| compound | theory | result |
|---|---|---|
| β-AlGaO$_{3}$/β-(Al$_{x}$Ga$_{1-x}$)$_{2}$O$_{3}$ (x = 0.375) interface (substrate: β-AlGaO$_{3}$(001)) | a dielectric-dependent hybrid + spin-orbit coupling | electron barrier from the first layer into the second -0.281 eV; calculated first layer's gap 6.35 eV; calculated second layer's gap 5.99 eV |
| AlAs$_{1-x}$Sb$_{x}$ (x = 0.9375)/GaSb interface (substrate: GaSb(110)) | HSE06 + spin-orbit coupling | electron barrier from the first layer into the second -0.413 eV; hole barrier from the first layer into the second -0.475 eV; calculated first layer's gap 1.48 eV; calculated second layer's gap 0.593 eV |
| Ge0.875Sn0.125/Si0.625Ge0.375 on Si0.5Ge0.5(001) | HSE06 + spin-orbit coupling | electron barrier from the first layer into the second -0.231 eV; hole barrier from the first layer into the second 0.857 eV; calculated second layer's gap 0.920 eV |
| In$_{x}$Al$_{1-x}$As (x = 0.5)/In$_{0.4375}$Al$_{0.5625}$As$_{0.5}$P$_{0.5}$ interface (substrate: InP(001)) | HSE06 + spin-orbit coupling | electron barrier from the first layer into the second 0.190 eV; hole barrier from the first layer into the second 0.132 eV; calculated first layer's gap 1.43 eV; calculated second layer's gap 1.75 eV |